{"compound": "intermetallic Fe7Ni3", "space_group": "C2/m", "system": "-1% uniaxial strain parallel to [001]", "method": "PBEsol+DMFT", "maximum dynamically screened moment of a d shell in the paramagnetic state [μ_B]": 1.602, "largest instantaneous d-shell moment m_inst [μ_B]": 2.284, "quasiparticle mass enhancement": 3.356}
{"compound": "intermetallic MnAgCu2", "space_group": "R-3m", "system": "P = 15 GPa", "method": "PBEsol+DMFT", "maximum dynamically screened moment of a d shell in the paramagnetic state [μ_B]": 3.523, "largest instantaneous d-shell moment m_inst [μ_B]": 3.652}
{"compound": "beta-Nb2C", "system": "-3% uniaxial strain parallel to [11-20]", "method": "PBEsol+DMFT", "maximum dynamically screened moment of a d shell in the paramagnetic state [μ_B]": 0.096, "largest instantaneous d-shell moment m_inst [μ_B]": 1.692, "quasiparticle mass enhancement": 1.085}
{"compound": "intermetallic Mn2Rh5Cu", "space_group": "I4/mmm", "system": "P = 16 GPa", "method": "PBEsol+DMFT", "remark": "not the ground state", "maximum dynamically screened moment of a d shell in the paramagnetic state [μ_B]": 2.977, "largest instantaneous d-shell moment m_inst [μ_B]": 3.307}
{"compound": "Ta2V2Si4As3P", "space_group": "I4mm", "method": "PBEsol+DMFT", "maximum dynamically screened moment of a d shell in the paramagnetic state [μ_B]": 0.097, "largest instantaneous d-shell moment m_inst [μ_B]": 1.794, "quasiparticle mass enhancement": 1.103}
{"compound": "MoTe2F", "space_group": "R-3m", "system": "constrained to the CrTe2F lattice", "method": "PBEsol+DMFT", "maximum dynamically screened moment of a d shell in the paramagnetic state [μ_B]": 0.840, "largest instantaneous d-shell moment m_inst [μ_B]": 1.984, "quasiparticle mass enhancement": 1.813}
{"compound": "intermetallic FeCoNi2", "space_group": "I4/mmm", "method": "PBEsol+DMFT", "maximum dynamically screened moment of a d shell in the paramagnetic state [μ_B]": 2.327, "largest instantaneous d-shell moment m_inst [μ_B]": 2.635}
{"compound": "ordered CrS1.5Se0.5", "space_group": "P3m1", "method": "PBEsol+DMFT", "maximum dynamically screened moment of a d shell in the paramagnetic state [μ_B]": 0.110, "largest instantaneous d-shell moment m_inst [μ_B]": 1.950}
{"compound": "manganese nickel silicide MnNiSi4", "space_group": "P4/mmm", "method": "PBEsol+DMFT", "maximum dynamically screened moment of a d shell in the paramagnetic state [μ_B]": 0.344, "largest instantaneous d-shell moment m_inst [μ_B]": 1.762, "quasiparticle mass enhancement": 1.285}
{"compound": "manganese iron boride MnFeB8", "space_group": "P2/m", "method": "PBEsol+DMFT", "maximum dynamically screened moment of a d shell in the paramagnetic state [μ_B]": 0.426, "largest instantaneous d-shell moment m_inst [μ_B]": 1.780, "quasiparticle mass enhancement": 1.609}
{"compound": "iron aluminum germanide Fe9Al2Ge", "space_group": "P-3m1", "method": "PBEsol+DMFT", "maximum dynamically screened moment of a d shell in the paramagnetic state [μ_B]": 1.699, "largest instantaneous d-shell moment m_inst [μ_B]": 2.278, "quasiparticle mass enhancement": 4.369}
{"compound": "NaCoCl3", "space_group": "Cmc21", "method": "PBEsol+DMFT", "maximum dynamically screened moment of a d shell in the paramagnetic state [μ_B]": 2.869, "largest instantaneous d-shell moment m_inst [μ_B]": 2.892}